HSE03+SOC run on cubic Li3SO4F (No. 215) finished: average electron effective mass = 0.69 m_0
LDA run on monoclinic BiTeS (No. 12), +1.2% uniaxial strain along [010] finished: ΔE vs. the undeformed cell = 0.576 meV per atom, uniaxial normal stress (compression negative) = 0.536 GPa
r²SCAN+D3(BJ) run on V2ZrS5Te (P3m1), on the lattice of V2MoS5Te finished: mean NN distance = 2.432 Å, avg. NN distance at the Zr site (6 neighbors) = 2.496 Å
PET-OMAD-S (machine-learned potential) run on orthorhombic SrMg2O3 (No. 71) finished: isotropic shear modulus μ (Hill approximation) = 72.03 GPa, modulus of elasticity (Hill average) = 179.8 GPa, Poisson's ratio (Voigt–Reuss–Hill average) = 0.248, polycrystalline longitudinal elastic wave velocity v_l = 7.163 km s⁻¹, polycrystalline transverse sound velocity = 4.146 km s⁻¹, elastic Debye temperature θ_D = 595.7 K
r²SCAN+D3(BJ) run on tetragonal HfZr2TiO8 (No. 121), +2% biaxial strain in the (001) plane finished: volume per atom = 11 A^3/atom
PBEsol run on tetragonal NiAu2Zn (No. 119) (remark: without LO-TO splitting) finished: highest phonon wavenumber at q = 0 (without LO–TO splitting) = 184 cm⁻¹
HSE12s run on orthorhombic Na3SbS2Se2 (No. 42) finished: calculated band-gap energy = 2.5 eV
PET-MAD-S 1.6 (machine-learned potential) run on rhombohedral CdPbF6 (No. 148), +3% biaxial strain in the (0001) plane, other dimensions held (remark: without LO-TO splitting) finished: highest phonon wavenumber at q = 0 (without LO–TO splitting) = 550 cm⁻¹
r2SCAN run on rhombohedral B2NP (No. 160) finished: average electron effective mass = 0.40 m_0
DD-r²SCANH run on tetragonal Cs2ZnH4 (No. 139) finished: calculated band-gap energy = 3.4 eV
PBEsol run on InGa3P2Sb2 (Pm), -3% uniaxial strain along [100] finished: mean density of states in a window of roughly ±0.2 eV centred on E_F = 0.068 states/eV per atom, ΔE vs. the undeformed cell = 8.627 meV per atom, uniaxial normal stress (compression negative) = -3.627 GPa
HSE06 run on Ba2Ag2S2Se (C2/m), -1.5% biaxial strain in the (001) plane (remark: without LO-TO splitting) finished: highest phonon wavenumber at q = 0 (without LO–TO splitting) = 249 cm⁻¹
LDA run on BiSAt (P21/m), +1.5% uniaxial strain along [100] finished: volume per atom = 35 A^3/atom
CHGNet 0.3.0 (machine-learned potential) run on Pb2TiNbO6 (P4/mmm), +2% biaxial strain in the (001) plane finished: volume per atom = 14 A^3/atom
r²SCAN+SOC run on hexagonal TiCoSi (No. 189) (remark: doubtful: the average over energy may be far from the value at the Fermi level itself, and can even change the other way) finished: mean density of states in a window of roughly ±0.2 eV centred on E_F = 0.655 states/eV per atom
r2SCAN run on ZrTiAs (I4/mmm), at 5 GPa finished: softest optical mode frequency at q = 0 (negative if unstable) = 121.8 cm⁻¹
PBEsol run on trigonal Rb3Cl2Br (No. 164) finished: average electron effective mass = 0.40 m_0
HSE12s run on Mg3Hf3NiPd5 (Cmm2), at 8 GPa finished: mean density of states in a window of roughly ±0.4 eV centred on E_F = 0.448 states/eV per atom
HSE06 run on SrCo2CuO4 (P4/mmm) (remark: doubtful: the cell isn't fully relaxed) finished: volume per atom = 14 A^3/atom
HSE06 run on monoclinic CaLaPd2As2 (No. 12) finished: mean density of states in a window of roughly ±0.4 eV centred on E_F = 0.237 states/eV per atom
HSE06 run on Ca2AgSi (Fm-3m) finished: elastic constant C44 = 37.91 GPa, Poisson's ratio (Voigt–Reuss–Hill average) = 0.290
PBEsol run on cubic MnRh2Al (No. 225) finished: softest optical mode frequency at q = 0 (negative if unstable) = 198.6 cm⁻¹
PBEsol run on cubic PtRuAl2 (No. 225) finished: elastic constant C44 = 123.1 GPa, Poisson's ratio (Voigt–Reuss–Hill average) = 0.311, polycrystalline longitudinal elastic wave velocity v_l = 5.670 km s⁻¹, polycrystalline transverse sound velocity = 2.971 km s⁻¹, elastic Debye temperature θ_D = 415.7 K
r2SCAN run on TaW3C2N2 (P3m1) finished: ΔH_f = -0.3 eV per atom